Task: estimate the r2SCAN result for rhombohedral Sc6Ni12IrPt3Si7 (space group R3m, rhombohedral).
Answer: total magnetic moment per atom 0.00 μB per atom

Task: estimate the r2SCAN result for orthorhombic Mn2Co3Al (space group Cmmm, orthorhombic).
Answer: total magnetic moment per atom 1.34 μB per atom

Task: estimate the r2SCAN+rVV10 result for tetragonal Mg3Se2S (space group I-4m2, tetragonal).
Answer: calculated density 2.93 g/cc, energy above the convex hull of competing phases 41 meV atom⁻¹ and cohesive energy per atom 3.83 eV per atom

Q: What does r2SCAN give for rhombohedral DyLuCu2O4 (space group R-3m, rhombohedral)?
A: The electron density-of-states effective mass is 0.74 m₀, the DOS effective mass md* for holes is 13.99 m₀, the r²SCAN mean hole effective mass mh* is 2.95 m₀, the closest approach in energy of the next band to the lowest conduction band in the vicinity of the CBM is 1.02 eV, the smallest principal value of the conduction-band effective mass tensor is 0.51 m₀ and the largest principal value of the conduction-band effective mass tensor is 0.92 m₀.

Q: What does r2SCAN give for triclinic Y2UZrN5H (space group P1, triclinic)?
A: The compression modulus is 128 GPa.

Q: What does r2SCAN+D4 give for BiCdO2Br (space group Amm2)?
A: The volume is 20.0 Å3/atom.

Task: estimate the r2SCAN+U+rVV10 result for Mn2GeSi4O12 (space group P-1).
Answer: shear modulus of elasticity 34 GPa and Young's modulus E 89 GPa

Q: What does r2SCAN give for the monoclinic CdAl16Sn7O32 (0 1 0) surface (space group Pm, monoclinic)?
A: The γ_surf is 0.95 J/m^2.